DFT results

## MgPb3S4 (11-20) surface (R-3m), film 4.0 angstroms in thickness
DFT-LDA results
electron affinity: 3.15 eV

## Pb2HgS3 (C2/m), (100) surface, 6.0 Å film
HSE06 hybrid DFT results
electron affinity: 4.13 eV

## Cd5S4Se (R-3m), (11-20) surface, 3.8 Å film
r2SCAN+D4 results
electron affinity: 4.20 eV

## Sr2Zn3O5, (010) film, around 8 Å in thickness, indices relative to the ordered structure's axes, outermost Zn exchanged for Mg
vdW-DF-cx results
electron affinity: 2.12 eV

## RaO (Fm-3m), (110) surface, 10.0 Å film
r2SCAN meta-GGA results
electron affinity: 1.15 eV

## K3OBr (100) surface (P4/mbm), film 7.3 angstroms in thickness
mBEEF results
electron affinity: 1.11 eV

## In2SSe2, sheet
LAK results
electron affinity: 4.21 eV

## UCdO4 (Cmmm), (010) surface, 7.1 Å film
r2SCAN meta-GGA results
electron affinity: 4.90 eV

## Li2TlCl3 (Immm), (010) surface, 5.1 Å film
HSE06 hybrid DFT results
electron affinity: 2.12 eV

## barium calcium tungstate (110) surface (Fm-3m), film 5.9 angstroms in thickness
HISS+SOC results
electron affinity: 1.94 eV

## RbBrF2 (R-3m), (11-20) surface, 6.8 Å film
HSE06 hybrid DFT results
electron affinity: 2.14 eV

## strontium hydride fluoride (101) surface (P4/nmm), film 13.3 angstroms in thickness
PBEsol+D3 results
electron affinity: 1.84 eV

## Cd2ZnS2Te (010) surface (Imm2), film 4.2 angstroms in thickness
r2SCAN meta-GGA results
electron affinity: 3.42 eV

## SrCaAg2As2 (11-20) surface (P-3m1), film 11.1 angstroms in thickness
r2SCAN meta-GGA results
electron affinity: 3.57 eV

## silicon phosphide (R3m), sheet, 4 layers thick
rVV10 results
remark: doubtful
electron affinity: 4.62 eV

## BiSb2GaSe6, neutral vacancy on the Sb sublattice (5-fold site) in a sheet, 20-atom host supercell
DFT-LDA results
remark: doubtful
electron affinity: 5.51 eV